[rev-vdW-DF2] the reaction CNH* → CN* + H* on Si-terminated tetragonal MoSi2(112) (remark: this method missed its lab check): activation barrier from the adsorbed reactant = 1.18 eV
[r2SCAN ΔSCF on HSE06 geometries] SiO2 on 4H-SiC(11-20), Si atom (bonded to 4 C at 1.70 to 1.89 Å; bonded to the added C; 5.0 Å into the 4H-SiC from the interface) at interstitial C (charge -2; 6.5 Å into the 4H-SiC from the interface) in a stack (remark: atoms' shifts narrowly missed their lab check; one small model of the interface; the frozen core made Si's shifts 12% too large in test molecules): core-level Si 2p binding-energy shift (relative to the same atom without the defect) = -2.07 eV
[LAK] H interstitial in a metal–insulator–metal stack of amorphous SiO2 with Pt(111) electrodes, 10.4 Å from the electrode's outer plane at interface 1, in the amorphous SiO2, 9.9×10¹³ per cm² (remark: one site in one model; includes a false magnetism of the electrode): charge state at the electrode's Fermi level = 1 e, number of Bader electrons that the electrode gains from the defect = 0.59, Bader charge of the H atom = 0.66 e
[LDA on r2SCAN+rVV10 geometries] a shorted capacitor of tetragonal (P4mm) PbTiO3 (001) between Pt(001) electrodes, 17 cation planes thick, ending in TiO2, fcc Pt strained to fit the film, abrupt single-domain model, with Zr in place of all the outermost cations at its top interface (remark: not checked against measurements; a band edge is near the Fermi level in r2SCAN+rVV10, so carriers may spill into the film; such voltages were far off in lab checks, mostly with the wrong sign): built-in voltage (top electron barrier minus bottom, at zero displacement field) = 0.34 V
[r2SCAN] osmium (P63/mmc), slip by 1/3[2-1-10] on (0001) (remark: not checked against measurements): unstable stacking fault energy (also relaxed sideways) = 1359 mJ/m², fraction of the slip at the energy's maximum (also relaxed sideways) = 0.28
[HSE06-D3(BJ)//r2SCAN+rVV10 with a CCSD(T) cluster correction] α-cristobalite SiO2(101) surface with 4.9 single silanols/nm², etch step (*NH)SiF3 + H2O(g) → *NH2 + SiF3(OH)(g) (H2O breaking the last Si-N back bond), 1.63 nm² cell (remark: r2SCAN+rVV10 missed its lab check on barriers): activation barrier (from the adsorbed state) = 1.57 eV, transition-state energy (relative to the separated reactants) = 0.80 eV, reverse barrier (from the adsorbed products) = 1.83 eV
[rev-vdW-DF2] the reaction Al(N(CH3)2)(iPr-amd)* → Al(N(CH3)2)* + iPr-amd* on Al-terminated θ-CuAl2(001), iPr-amd: N,N'-diisopropylacetamidinate (remark: this method puts whole depositions too far uphill): reaction energy (each species adsorbed separately) = 0.15 eV
[r2SCAN+rVV10//rev-vdW-DF2] the reaction cyclo[CH(SiI3)CHCHCHCH]* → (Cp)* + SiI3* on Si-terminated NbSi2(10-12) (remark: the same calculation in rev-vdW-DF2 missed its lab check): activation barrier from the adsorbed reactant = 1.05 eV, energy of the transition state relative to the gas-phase reactant = -0.68 eV
[PBE0-D3(BJ)] gaseous WOCl4(PMe3): dipole moment = 6.39 D, HOMO energy = -7.85 eV, calculated HOMO-LUMO gap = 3.71 eV, zero-point energy = 325.1 kJ/mol, standard entropy at 298 K = 536 J/(mol K), harmonic wavenumber of the strongest infrared band = 1030 cm-1
[optB88-vdW//rev-vdW-DF2] surface reaction AlI(ads) → Al(ads) + I(ads) on Al/Ni-terminated NiAl(110) (remark: the same calculation in rev-vdW-DF2 missed its lab check): activation barrier from the adsorbed reactant = 0.68 eV, energy of the transition state relative to the gas-phase reactant = -1.68 eV
[PBE0-D3(BJ)] gaseous MnBr3: dipole moment = 0.45 D, HOMO energy = -8.35 eV, calculated HOMO-LUMO gap = 2.58 eV, zero-point energy = 6.6 kJ/mol, standard entropy at 298 K = 382 J/(mol K), harmonic wavenumber of the strongest infrared band = 385 cm-1
[HSE06 on r2SCAN+rVV10 geometries] Gd-substituted AlN in the layered hexagonal phase, kept flat, with Gd at 16.7% cation-site occupancy, clamped to the wurtzite phase's (0001) plane at +3% biaxial strain, one quasi-random Al40Gd8N48 cell (remark: not checked against measurements): energy relative to the wurtzite film = 255.8 meV per formula unit
[r2SCAN+rVV10] Te-alloyed polar Pca2₁ ZrO2 with Te on 6.25% of cation sites, stress-free, one quasi-random Zr30Te2O64 cell, uniform polarization reversal with the polar and spacer layers swapping roles (remark: not checked against measurements): energy of the reversed state relative to the start, with the dopants left in place = 0.0 meV per formula unit, spontaneous polarization (half the charge switched along c) = 49.5 μC/cm²
[RPBE//rev-vdW-DF2] SiH2Cl2 adsorbed on the (010) surface of NiSi with mixed Ni/Si termination (lattice parameters b < a < c) (remark: the same calculation in rev-vdW-DF2 missed its lab check): adsorption energy (negative if bound) = -0.13 eV, formation energy (against HCl(g), SiH4(g) and H2(g)) = -1.55 eV
[ωB97M-V/SMD//B3LYP-D4 with no outer waters] [Ru(NH3)2(OH)(H2O)3]2+ (solvent: water), octahedral, doublet: lowest Wiberg bond order from Ru to ammonia = 0.47, highest Wiberg bond order from Ru to ammonia = 0.48, Wiberg bond order from Ru to hydroxide = 0.78, lowest Wiberg bond order from Ru to water = 0.26, highest Wiberg bond order from Ru to water = 0.28
[PBEsol ΔSCF on r2SCAN+rVV10 geometries] β-Si3N4(0001) surface with 6.0 NH2 and 6.0 NH groups per nm², N atom (in ClH7HfN3Si; bonded to 2 H, Si and Hf) of the adsorbed product of the step Hf-N-H* + SiH2Cl2 → Hf-N-SiH2Cl* + HCl (earlier: HfCl4 binds at N-H and loses Cl as HCl, then NH3 replaces the grafted group's Cl with NH2, releasing HCl (three times)), coverage 0.67 per nm² (remark: not checked against measurements; the product may have lower forms): core-level N 1s binding-energy shift (relative to N bonded to 3 H in gaseous NH3) = -3.48 eV